According to DD-PBE0 on HSE06 geometries, La on Zr's site in monoclinic ZrO2 (space group P21/c) (charge 0, spin 1/2, about C1 symmetry, nucleus: Zr with 7 O at 2.03 to 2.33 Å, 3.93 Å from the atom with the most spin) (remark: a lower, rearranged state exists) has a quadrupole coupling eQVzz/h of ⁹¹Zr of 23.8 MHz and a net spin on the atom (in its Voronoi cell) of 0.005 electrons.
According to r2SCAN on HSE06 geometries, Ti on Hf's site in HfZrO4 (space group Pc) (polar orthorhombic phase, Hf and Zr in alternate (001) planes, charge +2, spin 1, about C1 symmetry, nucleus: Zr with 7 O at 2.10 to 2.23 Å, 2.19 Å from the atom with the most spin) (remark: not checked against measurements; a lower, rearranged state exists; the sign means little, as η is near 1) has a quadrupole coupling eQVzz/h of ⁹¹Zr of 16.8 MHz.